With r2SCAN, we obtain for a (001) slab of BaNi2Si2 [I4/mmm, #139] (spin-unpolarized) a work function of 1.38 eV.

With derived from AMSET without the carriers' screening of phonons (r2SCAN's bands fitted to HSE06's, with spin-orbit coupling), and from the phonons' Boltzmann equation (r2SCAN+rVV10), we obtain for Si2SnTe6 [C2/c, #15] a dimensionless figure of merit at 600 K, optimized over hole concentration, with the phonon thermal conductivity scaled from 300 K of 0.583.

With r2SCAN, for the best-conducting or the mean polarisation, we obtain for BaNb4O6 [P4/mmm, #123] (remark: above a zero of ε1 at 0.85 eV that is too damped to count) a lowest plasmon resonance energy (max-conductivity or avg. polarization) of 13.38 eV.

Calculations on Be2HgTe3 [Cc, #9] (temperature: 300) with PBEsol yield a c-axis lattice thermal conductivity at 300 K (BTE, PBEsol) of 3.83 W m-1 K-1.